DFT results

LDA predicts that CNbZr in P-3m1 (under 5 GPa) has a theoretical band gap of 0.00 eV.

PBEsol gives ordered Zr₅Cu₂In₀.₅Ga₀.₅ in Cmmm (under 10 GPa) a theoretical band gap of 0.00 eV.

r2SCAN predicts that CaP₂SrZn in Cmc2₁ (biaxial ε_∥ = -2%, (001) plane) has a theoretical band gap of 1.17 eV.

LC-ωPBE predicts that Al₂MnO₆Ti in R3 (biaxial ε_∥ = -1%, (0001) plane) (remark: not the ground state) has a theoretical band gap of 8.81 eV.

HSE06 predicts that Ga₂Pd₂U in I4/mmm has a theoretical band gap of 0.00 eV.

HSE06 gives MnLi2SiTe4 in I-42m (on the lattice of MgLi2SiTe4) a theoretical band gap of 1.70 eV.

N12 gives BiCu₂Ni₆SbSn₄ in P1 a theoretical band gap of 0.00 eV.

HSE03 gives pyrochlore scandium disilicate in Fd-3m a theoretical band gap of 5.36 eV.

r²SCANh gives C₆H₆O₄ in P2₁ (under 2 GPa) a theoretical band gap of 4.24 eV.

v2-sregTM predicts that Pd₃S in Cmcm (uniaxially strained by +3% along [100]) has a theoretical band gap of 0.00 eV.

r²SCAN+D3(BJ) gives Ag₂MgSe₄Zr in I-4 a theoretical band gap of 1.95 eV.

HSE06 predicts that Cs2Rh2NiS4 in Cmme (-1.6% biaxial strain in the (001) plane) has a theoretical band gap of 0.66 eV.

HSE06 gives AsCa₂PPbSn in P4mm a theoretical band gap of 0.00 eV.

LDA gives BaCa₂NP in P4/mmm (under 6 GPa) a theoretical band gap of 0.00 eV.

HSE06 predicts that InY₂Zn₂ in P4/mbm has a theoretical band gap of 0.00 eV.

HSE12 gives W18O49 in P2/m (+0.75% biaxial strain in the (001) plane) a theoretical band gap of 0.00 eV.

DD-r²SCANH predicts that LiTaO2 in P63/mmc has a theoretical band gap of 2.85 eV.

HSE06 predicts that As₂Ba₄S in Fd-3m has a theoretical band gap of 1.53 eV.

HSE06+D3 gives hafnium trisulfide (HfS₃) in Cmcm (+2% (010) biaxial strain, out-of-plane dimension fixed) a theoretical band gap of 1.91 eV. Experimentally, unstrained HfS3 (ZrSe3 type, P21/m) has an optical gap of 1.95 eV (diffuse reflectance spectroscopy).

HSE06 predicts that BaO₃V in P2₁/m (with the lattice vectors of SrVO₃) has a theoretical band gap of 2.40 eV.

HSE06 gives O₆RuScSr₂ in P4/mmm (67% unlike-species pairs, P4/mmm ordering) a theoretical band gap of 0.00 eV.

PBEsol+DMFT predicts that ReSSe₅Ti₂ in Cm (with the lattice vectors of Mo₂ReSSe₅) has a theoretical band gap of 0.00 eV.

HSE06 predicts that Ga₃Pd₂ in P6₃/mmc has a theoretical band gap of 0.00 eV.

HSE06+D3 predicts that Ti3PtS8 in R-3m (+4.5% biaxial strain in the (0001) plane) has a theoretical band gap of 1.12 eV.

HSE06+D3(BJ) gives Cl₅La₂Na₂Sb in I4/mmm a theoretical band gap of 0.47 eV.

rVV10 gives AlPd₄U in F-43m a theoretical band gap of 0.00 eV.

QSGW gives hexagonal InGaO3 in P63/mmc (+3.38% shear strain between [11-20] and [0001]) a theoretical band gap of 4.40 eV. Experimentally, unstrained InGaO3 (β-Ga2O3 type, C2/m) has a band gap of 3.3 eV (approximate).

r2SCAN predicts that Al₃CoCu₈Ti₄ in P4/mmm (+1.6% (001) biaxial strain, out-of-plane dimension fixed) has a theoretical band gap of 0.00 eV.

r²SCANh gives I₆In₂RbY in R3 a theoretical band gap of 3.37 eV.

LDA predicts that PdTi₅ in P4/mmm has a theoretical band gap of 0.00 eV.

r2SCAN gives Cd4CuO5 in I4/m a theoretical band gap of 0.00 eV.

HSE06 predicts that Br₂Cl₂Cs₂F₂Si in Fmmm has a theoretical band gap of 5.19 eV.